We ran harmonic transition-state theory on RPBE//rev-vdW-DF2 on H2O(ads) → OH(ads) + H(ads) on Ru(0001) with 1.3 nm⁻² of preadsorbed hexafluoroacetylacetonate (1.59 nm² cell, hfac: hexafluoroacetylacetonate) (remark: the barrier may be too high, as the path starts above the reactants' lowest state; any barrier to entering the layer is left out) and found that its log10 of the reactive sticking coefficient at 300 °C, neglecting site blocking by the layer is -8.6. We ran harmonic transition-state theory on optB88-vdW//rev-vdW-DF2 on the reaction Ir(EtCp)(cod)* → Ir(cod)* + (EtCp)* on Ir(211) precovered with 5.5 H per nm² (1.82 nm² cell, cod: 1,5-cyclooctadiene) (remark: the same calculation in rev-vdW-DF2 missed its lab check on clean surfaces' barriers; the barrier may be far too high, as the path may not begin at the reactant's lowest pose; any barrier to entering the layer is left out; DFT didn't follow the whole path; may be too fast, as any rise to the separated fragments isn't counted) and found that its log10 of the reactive sticking coefficient at 300 °C, neglecting site blocking by the layer is -0.5. We ran harmonic transition-state theory on RPBE//rev-vdW-DF2 on the reaction Rh(C2H4)2(acac)* → Rh(C2H4)(acac)* + C2H4* on Rh(211) precovered with 7.3 CO per nm² (1.78 nm² cell, acac: acetylacetonate) (remark: the barrier may be far too high, as the path may not begin at the reactant's lowest pose; a lower path may have been missed; DFT didn't follow the whole path; may be too fast, as any rise to the separated fragments isn't counted) and found that its log10 of the reactive sticking coefficient at 300 °C, neglecting site blocking by the layer is -43.0. We ran harmonic transition-state theory on optB88-vdW//rev-vdW-DF2 on H2O2* dissociation to OOH* and H* on the Mo(110) surface with 2.3 preadsorbed EtCp ligands per nm² (1.75 nm² cell) (remark: the same calculation in rev-vdW-DF2 missed its lab check on clean surfaces' barriers; any barrier to entering the layer is left out; only an estimate, as no saddle converged; may be too fast, as any rise to the separated fragments isn't counted) and found that its log10 of the reactive sticking coefficient at 300 °C, neglecting site blocking by the layer is 0.0. When the reaction Co(iPr-amd)2* → Co(iPr-amd)* + iPr-amd* on Co/Si-terminated CoSi(100) precovered with 1.9 N(CH3)2 per nm² (1.56 nm² cell, iPr-amd: N,N'-diisopropylacetamidinate) is calculated with harmonic transition-state theory on rev-vdW-DF2 (remark: this method missed its lab check on clean surfaces' barriers; the barrier may be far too high, as the path may not begin at the reactant's lowest pose; the surface itself rearranges; the layer rearranges into a higher form than its reference, and a lower one may exist; only an estimate, as no saddle converged; may be too fast, as any rise to the separated fragments isn't counted), the log10 of the reactive sticking coefficient at 300 °C, neglecting site blocking by the layer is -7.7.